First-principles data

We ran PBE on La2LuGaO6 [P21/c] and found that its formation energy from the elements is -3.0 eV per atom.

We ran HSE06 on BaHfSe3 [Pnma] and found that its computed minimum direct energy gap is 1.60 eV.

When NiBeSi [Pnma, No. 62] (nonmagnetic calculation) is calculated with r2SCAN, the volume per atom is 10 Å³ per atom.

We ran r2SCAN+rVV10 on HgB2O3F2 [Cm] and found that its B0 is 54 GPa.